{"formula": "Mg2Zn3S5", "sg": "R3m", "case": "(11-20) surface, 3.9 Å film", "xc": "PBEsol", "electron affinity [eV]": 3.22}
{"formula": "baddeleyite titanium dioxide(001) surface", "case": "5.0 Å thick", "xc": "PBE", "electron affinity [eV]": 4.61, "lab value": "TiO2 (phase not stated): electron affinity 4.1 eV"}
{"formula": "Ba₃NBi(101̄0) surface", "sg": "P6₃/mmc, hexagonal", "case": "20.2 Å thick", "xc": "PBE", "electron affinity [eV]": 2.58}
{"formula": "ScAlN2", "sg": "P4/mmm", "case": "(110) surface, 6.4 Å film", "xc": "HSE06", "electron affinity [eV]": 1.78}
{"formula": "WSeTe", "sg": "P3̄m1, trigonal", "case": "isolated sheet, 4 layers thick", "xc": "PBE+D3(BJ)", "electron affinity [eV]": 3.45}
{"formula": "In₃PAs₂(010) surface", "sg": "Imm2, orthorhombic", "case": "12.8 Å thick", "xc": "optB88-vdW", "electron affinity [eV]": 4.45}
{"formula": "stishovite (SiO2)", "sg": "P42/mnm", "case": "(110) surface, 6.0 Å film", "xc": "PBE", "electron affinity [eV]": 3.97, "lab value": "SiO2 (amorphous): electron affinity 0.9 eV (300 K, approximate)"}
{"formula": "Sb₂Se₂Te", "sg": "R3̄m, rhombohedral", "case": "isolated sheet, layer count 1", "xc": "r²SCAN+D3(BJ)", "electron affinity [eV]": 4.50}